{"formula": "SiH3N(CH3)2 on the Si-terminated (10-12) surface of NbSi2 precovered with 6.5 Br/nm²", "case": "1.53 nm² surface supercell", "xc": "RPBE//rev-vdW-DF2", "remark": "a rough estimate, and no saddle; the path's top lies elsewhere", "energy to press the molecule through the layer, relative to the gas [eV]": 1.74}